Calculated properties

amorphous Ga-Zn oxide (Ga:Zn = 5:1), O atom (bonded to 3 Ga at 1.87 to 2.07 Å), defect-free, quenched sample 6 by r²SCAN (remark: such values missed their lab check; a learned potential made the glass) → ¹⁷O quadrupole coupling constant (C_Q) 3.92 MHz, asymmetry parameter of the nuclear quadrupole interaction 0.88
amorphous oxide with a metal composition of In:Ga:Zn = 3:2:1, In atom (bonded to 6 O; 3.11 Å from the defect) at an O vacancy holding one H (charge -1; as H on metal; the missing O was bonded to 1 In, 1 Ga and 1 Zn; nearest metals In at 1.7 Å, Ga at 1.8 Å, Ga at 2.7 Å, Ga at 3.1 Å and In at 3.7 Å) by r²SCAN (remark: such values missed their lab check, which had only other elements; a learned potential made the glass; metals trap two of the electrons, and in HSE06 such forms are almost never as stable as charge +1; includes a lasting rearrangement of the glass; the sign means little, as η is near 1) → ¹¹⁵In nuclear quadrupole coupling constant (C_Q) -161 MHz, asymmetry parameter of the nuclear quadrupole interaction 0.93
hexagonal AlTa2C [P63/mmc, hexagonal], vacancy-mediated Ir diffusion, Al-site substitutional–vacancy pair, vacancy also on the Al site by r²SCAN (remark: not checked against measurements) → binding energy of the solute–vacancy pair (positive values mean binding) -0.04 eV
amorphous In-Ga-Zn oxide (In:Ga:Zn = 3:1:1), Zn atom (bonded to 4 O; 2.51 Å from the defect) at an O vacancy (charge 0; the missing O was bonded to 2 In and 2 Zn; nearest metals In at 1.6 Å, In at 1.8 Å, Zn at 2.3 Å, Zn at 2.5 Å and Zn at 3.2 Å) by r²SCAN (remark: such values missed their lab check; a learned potential made the glass; includes a lasting rearrangement of the glass) → ⁶⁷Zn quadrupolar coupling constant C_Q 26.3 MHz, asymmetry parameter of the nuclear quadrupole interaction 0.73
decomposition Mo((CH3)3CN)2(N(CH3)2)2(a) → Mo((CH3)3CN)2(N(CH3)2)(a) + N(CH3)2(a) on pre-covered Mo(321), 5.4 CO nm⁻², 1.67 nm² surface supercell by RPBE//rev-vdW-DF2 (remark: the barrier may be far too high, as the path may not begin at the reactant's lowest pose) → E_TS − E(gas-phase reactant) 2.44 eV, coverage-induced shift of the transition-state energy from its clean-surface value, both relative to the gas phase 2.62 eV
α-Al2O3 [R-3c], Mg on Al's site next to N on O's site, charge +3, spin 1/2, about C1 symmetry, nucleus: Mg with 5 O at 1.89 to 2.16 Å and 1 N at 2.11 Å, part of the defect, 2.11 Å from the atom with the most spin by HSE (remark: the isotropic part lacks core polarization) → principal value of A(²⁵Mg) with the lowest magnitude -0.53 MHz, intermediate-magnitude principal value of the ²⁵Mg hyperfine tensor 1.44 MHz, largest-magnitude ²⁵Mg A-tensor eigenvalue 1.55 MHz
ClF3/Si(111):CH3, with each top-layer Si bonded to a single CH3, coverage 0.87 per nm², reacted: split into FCl (unbound), CH3F (with CH3 from the surface, unbound) and F (on Si), 2 Cl-F bonds opened by RPBE-D3//r2SCAN+rVV10 (remark: not checked against measurements) → reactive adsorption energy from the gas (negative if exothermic) -4.34 eV
elementary step SiH2I2* → SiHI2* + H* on the Si termination of tetragonal MoSi2(112) at 5.6 nm⁻² I precoverage, 1.24 nm² surface supercell by rev-vdW-DF2 (remark: this method missed its lab check on clean surfaces' barriers; the surface itself rearranges; the barrier may be far too high, as the path may not begin at the reactant's lowest pose; the layer rearranges into a higher form than its reference, and a lower one may exist; the search may have missed a lower arrangement of the layer) → activation barrier relative to the adsorbed reactant 1.46 eV
ZnO, Co(Zn) defect, charge q = 0, 2S = 3, n_def = 1×10²⁰ cm⁻³, direction-averaged by HSE06 (partly with r2SCAN force constants) + T-matrix and Boltzmann transport (remark: the same calculation in r2SCAN missed its lab check; leaves out scattering by the defect's spin or reorientation; the change in the bonds probably reaches beyond the atoms calculated) → lattice thermal conductivity at 300 K with defect scattering from the mass difference only 54.0 W/mK, lattice thermal conductivity at 300 K with defect scattering from force-constant changes only 54.0 W/mK
(0001)-oriented β-Si3N4 with 6.0 NH2 and 6.0 NH surface species per nm², band of the symmetric N-C stretch of CH3 bonded to N (3 modes per cell) at the reacting site after the step N-H* + Hf(NMe2)4 → N-Hf(NMe2)3* + HNMe2, 1.5 nm² supercell by r2SCAN+rVV10 (remark: such values missed their lab check in r2SCAN+rVV10; the product may have lower forms) → harmonic vibrational frequency (intensity-weighted average) 971 cm^-1, harmonic frequency with H replaced by D 834 cm^-1
N(CH3)2-precovered (3.9 nm⁻²), Si-terminated NbSi2(10-12) with adsorbed SiHCl3, 1.53 nm² surface supercell by rev-vdW-DF2 → net Bader charge of the adsorbate 0.00 e, change in surface work function after adsorption 0.21 eV, highest unscaled harmonic adsorbate frequency ω_max 2219 cm^-1
decomposition step of surface-bound cyclic CH2CH2CH2CH2CH2CH2CHCH to cyclic CH2CH2CH2CHCH2CH2CHCH plus adsorbed H on Rh(100) by RPBE//rev-vdW-DF2 → activation barrier relative to the adsorbed reactant 1.32 eV, E_TS − E(gas-phase reactant) 0.96 eV
MoCl5 on the chlorinated rutile TiO2(110) surface carrying 2.6 terminal and 2.6 bridging Cl atoms per nm², non-dissociative adsorption, θ = 0.87 nm⁻² by r2SCAN+rVV10 (remark: not checked against measurements; depends on the slab's thickness) → ΔE_ads (negative means binding) -1.09 eV
non-crystalline ZnSnO3, reaction Sn-O + H2 → Sn-H + H-O of one molecule with one Sn-O bond, one reaction site selected for a low transition state, bond length 1.96 Å, 5 O on the attacked Sn, 2 Zn and 1 Sn on the leaving O, angles to that bond at O of 104° and 124° by rev-vdW-DF2 on r2SCAN+rVV10 geometries (remark: not checked against measurements; a learned potential made the glass; the search is unsure in glasses with a metal; the energy may include a settling of the glass) → initial-state energy (molecule next to the bond) referenced to the free gas and the bare glass 0.71 eV
hexagonal MoP [P-6m2, hexagonal], nitrogen trapped by the molybdenum vacancy by RPBE on rescaled r2SCAN geometries (remark: not checked against measurements) → base-10 logarithm of the number of vacancies per host atom needed to bind half of the nitrogen atoms at 100 °C -13.1, base-10 logarithm of the number of vacancies per host atom needed to bind half of the nitrogen atoms at 400 °C -7.5, base-10 logarithm of the number of vacancies per host atom needed to bind half of the nitrogen atoms at 800 °C -4.9
dangling O bond (one Si back-bond) in the near-interface region of SiO2 on Si(111), 4.2 Å deep in a-SiO2, measured from interface 1 by HSE (remark: one site in one model; one charge is only metastable; the defect moves or rebonds away from this site; a nearby site is lower; a lower state of another sort isn't counted; its rebonding leaves an atom further out short of a bond; this method missed its lab check) → thermodynamic charge-state transition energy (0/-1) from the top of the silicon valence band 2.35 eV
AlN, (Mg(Al) + Ti(Al)) complex, charge -1, spin 1/2, about Cs symmetry, nucleus: Mg with 4 N at 2.01 to 2.07 Å, part of the defect, 3.0 Å from the atom with the most spin by HSE (remark: the isotropic part lacks core polarization) → isotropic part of the ²⁵Mg hyperfine tensor 0.23 MHz, ²⁵Mg axial hyperfine parameter b (A∥ = a + 2b) -0.17 MHz
CH3C(CH2)NCCH3 adsorbed on Al/Cu-terminated θ-CuAl2 (101) slab by optB88-vdW//rev-vdW-DF2 (remark: the same calculation in rev-vdW-DF2 missed its lab check) → formation energy referenced to gas-phase CH4, NH3 and H2 4.76 eV
monoclinic ZnGaInO4 [P2/m, monoclinic], Li(Zn) defect, Ga and Zn ordered in rows, charge -1, Cs symmetry, atom: the defect's Li, with 4 O as neighbours by RPBE at r2SCAN's lattice → Einstein frequency along the stiffest axis (all other atoms fixed) 474 cm^-1
solution-phase equilibrium [Co(C3H4N2)2(H2O)4]²⁺ ⇌ [Co(C3H4N2)2(OH)(H2O)2]⁺ + H⁺ + H2O (solvent: water), ligand, in any protonation state: imidazole by LC-ωPBE-D3(BJ)/SMD//B3LYP-D4 with no outer waters and a literature proton hydration energy (remark: the same calculation in ωB97M-V/SMD missed its lab check; the method's mean absolute error on like measurements is 4.1 log units) → acid dissociation constant (pKa) at 25 °C 10.8
amorphous oxide with a metal composition of In:Ga:Zn = 1:4:1, In atom (bonded to 5 O; 3.62 Å from the defect) at an O vacancy holding one H (charge +1; as H on metal; the missing O was bonded to 3 Ga; nearest metals Ga at 1.8 Å, Ga at 2.0 Å, Ga at 2.5 Å, Ga at 3.4 Å and In at 3.6 Å) by r²SCAN (remark: such values missed their lab check, which had only other elements; a learned potential made the glass) → ¹¹⁵In nuclear quadrupole coupling constant (C_Q) 267 MHz, asymmetry parameter of the nuclear quadrupole interaction 0.53
H/Ge(110) at a coverage of one H on every top-layer Ge atom, etch step (*Ge)(*GeH)2Ge• + CCl4(g) → (*Ge)(*GeH)2GeCl + CCl3(g) (the dangling bond taking Cl from CCl4), 1.36 nm² supercell by r2SCAN+rVV10 (remark: so low a frequency is only rough) → lower limit of the transition-state imaginary vibrational frequency 42 cm^-1
α-quartz GeO2 [P3121, trigonal], Y(Ge) defect, charge +1, spin 1, about C1 symmetry, nucleus: Ge with 4 O at 1.73 to 1.78 Å, 1.78 Å from the atom with the most spin by HSE (remark: a lower, rearranged state exists; the ground state is unsure; the isotropic part lacks core polarization) → smallest-magnitude principal value of the ⁷³Ge hyperfine tensor 11.9 MHz, ⁷³Ge A-tensor principal component (second largest in magnitude) 12.4 MHz, principal ⁷³Ge HFCC of greatest magnitude 12.9 MHz
zinc-blende-type AlN alloyed with Li and Si at cation fractions of 4.17% and 8.33%, respectively, fully relaxed, single Al42Si4Li2N48 SQS by r2SCAN+rVV10 (remark: not checked against measurements) → energy difference from the wurtzite phase, E − E_wurtzite 75.7 meV per formula unit
N_O with added H near the a-HfO2/a-In2O3 interface, 2.3 Å deep in a-In2O3, measured from interface 1 by HSE (remark: one site in one model; includes a wider rearrangement of the stack; the passivant doesn't stay bonded at the defect; its depth differs with its charge; not checked against measurements) → E_b(H) referenced to H interstitial 4.9 Å inside a-In2O3, bound > 0, E_F = E_V of a-In2O3 -0.12 eV, binding energy (positive if bound) relative to interstitial H 4.9 Å into the amorphous In2O3, Fermi level at mid-gap of amorphous In2O3 -0.12 eV, energy to release H to an interstitial site 4.9 Å into amorphous In2O3, Fermi level at the CBM of amorphous In2O3 0.46 eV
amorphous indium-zinc oxide (5:1 In:Zn), In atom (bonded to 6 O; 3.83 Å from the defect) at an O vacancy (charge 0; the missing O was bonded to 3 In; nearest metals In at 1.5 Å, In at 1.9 Å, In at 2.7 Å, In at 2.8 Å and Zn at 2.9 Å) by r²SCAN (remark: such values missed their lab check, which had only other elements; a learned potential made the glass; the sign means little, as η is near 1) → ¹¹⁵In nuclear quadrupole coupling constant (C_Q) 175 MHz, asymmetry parameter of the nuclear quadrupole interaction 0.96
trigonal HfS2 [P-3m1, trigonal], 1T, uniaxial stress, tensile along [2-1-10], other stress components fully relaxed by optB88-vdW (remark: past the first instability in r2SCAN+rVV10) → Cauchy stress at 25% tensile strain 18.4 GPa, Cauchy stress at 25.6% tensile strain 18.2 GPa
monoclinic ZrO2 [P21/c, monoclinic], (C(O) + Mg(Zr)) complex, charge +1, spin 1/2, on the O site with 3 Zr at a mean 2.09 Å, about C1 symmetry, nucleus: Zr with 6 O at 2.02 to 2.33 Å and 1 C at 2.36 Å, 2.36 Å from the atom with the most spin by PBEsol on HSE06 geometries (remark: this charge is never the stable one) → C_Q(⁹¹Zr) 34.2 MHz, spin density integrated over the atom's Voronoi cell 0.099 electrons
gas-phase ligand exchange Ir(Me-amd)(CO)2 + Si2H6 → IrH(CO)2 + CH3NC(CH3)N(CH3)SiH2SiH3, Me-amd: N,N'-dimethylacetamidinate by PBE0-D3(BJ)//ωB97X-D3(BJ) (remark: not checked against measurements) → relative enthalpy ΔH of the singlet TS in step 2 of 2 at 298 K (separated reactants as zero) 42.4 kJ mol⁻¹
amorphous oxide with a metal composition of In:Ga:Zn = 4:2:3, In atom (neighbours O at 2.04, 2.10 and 2.12 Å; nearest metal Ga at 3.12 Å; 1.94 Å from the defect) with the most spin in its sphere at an O vacancy holding one H (charge 0; as H on metal; the missing O was bonded to 2 In and 2 Zn; nearest metals In at 1.9 Å, Zn at 2.2 Å, In at 2.3 Å, Zn at 2.3 Å and In at 3.3 Å) by HSE06 on r2SCAN geometries (remark: not checked against measurements; a learned potential made the glass; this method's Ga and In couplings were 30 to 70% too small in two measured radicals; the isotropic part lacks core polarization; this form is never the stable one in HSE06) → Fermi contact term for ¹¹⁵In 3644 MHz, smallest-magnitude principal value of the ¹¹⁵In hyperfine tensor 3552 MHz, ¹¹⁵In hyperfine coupling tensor principal component (intermediate in magnitude) 3553 MHz, largest-magnitude principal value of the ¹¹⁵In hyperfine tensor 3825 MHz
rhombohedral NbLiO3 [R3c, rhombohedral], Br(O) defect by r2SCAN with HSE06 band edges (remark: such peaks were too low in GaN; this method missed its lab check on levels) → photoluminescence peak energy for radiative recombination of a conduction-band electron with the defect in charge state +2 2.63 eV
W2C [P-31m], F trapped at a vacancy of W, F next to 3 W and 1 C by RPBE on rescaled r2SCAN geometries (remark: not checked against measurements) → E_b of interstitial F to the vacancy (no ZPE, E_b > 0 for attraction) 1.97 eV, trapping energy of interstitial fluorine at the vacancy (positive if trapping is favourable, including r2SCAN zero-point energy) 1.95 eV